In-Ga-O in the amorphous phase (In:Ga at. ratio 1:5), Ga atom (bonded to 4 O; to 5 O without the defect; 3.72 Å from the defect) at an O vacancy with one H 3.0 Å away (charge -1; as H on metal; the missing O was bonded to 3 Ga; the metals nearest to the vacant site are Ga at 1.4 Å, Ga at 1.7 Å, Ga at 2.2 Å, Ga at 3.5 Å and Ga at 3.5 Å) | HSE06 on r2SCAN geometries (remark: such values missed their lab check; a learned potential made the glass; metals trap two of the electrons, and in HSE06 such forms are almost never as stable as charge +1; includes a lasting rearrangement of the glass) | ⁷¹Ga quadrupolar coupling constant C_Q 27.2 MHz